Simulation summary

1. amorphous In-Zn oxide (In:Zn = 1:1), Zn atom (bonded to 4 O; 3.13 Å from the defect) at an O vacancy holding one H (charge +1; as H on metal; the missing O was bonded to 4 In; nearest metals In at 2.1 Å, In at 2.2 Å, In at 2.8 Å, Zn at 3.2 Å and In at 3.2 Å): r2SCAN (remark: such values missed their lab check; a learned potential made the glass; includes a lasting rearrangement of the glass) ⁶⁷Zn quadrupole coupling constant (C_Q) 20.2 MHz, η (EFG) 0.60